| Compound | Space group | Functional | Remark | Result |
|---|---|---|---|---|
| NiFeTiO5 | Amm2 | r²SCAN | - | density of electronic states g(E) within roughly 0.4 eV on either side of the Fermi level 0.299 states/eV per atom; max. atomic spin moment m_s 3.356 Bohr magnetons |
| RuIrO4 | P21/c | vdW-DF | doubtful: it includes the strain energy of another functional's geometry | E_form -1.04 eV atom⁻¹ |